DFT results

DD-PBE0 on HSE06 geometries gives a technetium dopant on a hafnium site in m-hafnium oxide (charge +2, spin 1/2, about C1 symmetry, nucleus: Hf with 7 O at 2.04 to 2.25 Å, 3.42 Å from the atom with the most spin) a net spin on the atom (in its Voronoi cell) of 0.005 electrons.